Simulation summary

gas-phase reaction GeH3(OtBu) → GeH3 + OtBu by PBE0-D3(BJ) -> Ge-L bond length in the reactant (L = leaving ligand, bound through O) 1.775 Å, cumulative Wiberg-Mayer bond order of the leaving ligand to the remaining fragment 0.80, relaxed force constant of the breaking bond 375 N/m, Bader charge of the leaving ligand in the reactant -0.63 e, electronic dissociation energy with fragments kept at their geometries in the reactant 365 kJ mol⁻¹
gas-phase reaction GeF(OH)3 → GeF(OH)2 + OH by PBE0-D3(BJ) -> Ge-L bond length in the reactant (L = leaving ligand, bound through O) 1.740 Å, cumulative Wiberg-Mayer bond order of the leaving ligand to the remaining fragment 0.82, relaxed force constant of the breaking bond 429 N/m, Bader charge of the leaving ligand in the reactant -0.61 e, electronic dissociation energy with fragments kept at their geometries in the reactant 441 kJ mol⁻¹